{"formula": "LiYGa4", "sg": "P-6m2", "xc": "r2SCAN meta-GGA", "electronic density of states near the Fermi level (within about 0.2 eV) [states/eV per atom]": 0.078}
{"formula": "Ti2NbN3", "sg": "Immm", "xc": "DFT (PBE)", "electronic density of states near the Fermi level (within about 0.2 eV) [states/eV per atom]": 0.426}